Calculated properties

Compound & Symmetry & Functional & Result \\
\hline
lanthanum nickel ruthenium silicide (LaNiRuSi$_{2}$) & I-4m2 & r2SCAN & formation energy -0.82 eV per atom \\
MnCoAl$_{5}$ intermetallic & P4/mmm & r2SCAN & elastic constant (C11) 217 GPa; elastic constant (C12) 39.8 GPa; elastic constant (C13) 72.1 GPa; elastic constant (C33) 176 GPa; elastic constant (C44) 78.7 GPa; elastic constant (C66) 64.5 GPa \\
iron thorium sulfide (FeTh$_{8}$S$_{17}$) & C2/m & r2SCAN & band centre from the valence band top (filled shells, S 3p) -3.21 eV \\
rhodium titanium sulfide (RhTi$_{3}$S$_{6}$) & R-3 & r2SCAN & mean Bader basin volume (Rh) 14.3 Å³; mean Bader basin volume (Ti) 8.9 Å³; mean Bader basin volume (S) 21.9 Å³ \\